Computed values

TiTaNbIr (space group F-43m), under biaxial strain of -0.5% in the (001) plane
functional: MS1
volume: 16 Å³/atom

VAu (space group P4/mmm)
functional: DFT-PBEsol
volume: 15 Å³/atom